rhombohedral MgSnBr6 (space group R-3, rhombohedral), biaxially strained by +3% in the (0001) plane / r2SCAN+D3(BJ) (remark: without LO-TO splitting) / ω_max(Γ) 222 1/cm
rhombohedral InB4NAs4 (space group R3m, rhombohedral), biaxially strained by +2.4% in the (10-10) plane / DFT-r2SCAN (remark: without LO-TO splitting) / ω_max(Γ) 894 1/cm
monoclinic GaAlS3 (space group Cc, monoclinic), +1% uniaxial deformation along [001] / DFT-r2SCAN (remark: without LO-TO splitting) / ω_max(Γ) 501 1/cm
rhombohedral LiYSSe (space group R3m, rhombohedral) / DFT-r2SCAN / average volume per atom 22 Å^3/atom
BaCaCdO3 (space group Cmcm) / r2SCAN+D3(BJ) (remark: doubtful: it includes the strain energy of another functional's geometry) / formation energy per atom -2.3 eV atom⁻¹
NaCaLaF6 (space group P3), -1% biaxial strain in the (0001) plane / r2SCAN+SOC / average volume per atom 13 Å^3/atom
rhombohedral AuLiF6 (space group R-3, rhombohedral) / DFT-HSE06 / computed lowest direct bandgap 4.238 eV
Co2SbAsS2 (space group P21), +2% uniaxial strain along [001] / DFT-r2SCAN / average volume per atom 16 Å^3/atom
monoclinic Y6In3PN2 (space group C2/m, monoclinic) / DFT-r2SCAN (remark: without LO-TO splitting) / ω_max(Γ) 377 1/cm
monoclinic Ga3B2As4Sb (space group Cm, monoclinic) / DFT-HSE06 / computed lowest direct bandgap 0.738 eV
monoclinic Pb3SSe2 (space group C2/m, monoclinic) / B1WC / computed energy band gap 0.9 eV
tetragonal Cd2ScGe (space group P4/mmm, tetragonal), at the lattice parameters of Mg2ScGe / MS0 (remark: doubtful) / mean Fermi speed 7.760 10⁵ m/s
hexagonal BaSiTeO6 (space group P-6c2, hexagonal) / HSE06+BSE / binding energy E_b of the lowest-energy direct exciton 1.157 eV / BSE refractive index at 589 nm 1.892
orthorhombic ordered InP0.75As0.25 (space group Pmm2, orthorhombic) / sX-LDA / average volume per atom 26 Å^3/atom
tetragonal ordered Sn0.75Ge0.25O2 (space group P-4m2, tetragonal), biaxially strained by +1% in the (110) plane / rigid-ion Morse (force field) / E_strained − E_unstrained 1.976 meV per atom / mean in-plane stress σ_∥ (positive = tensile) 2.525 GPa
tetragonal Cs2MnCl4Br2 (space group I4/mmm, tetragonal) / DFT-PBEsol / average volume per atom 30 Å^3/atom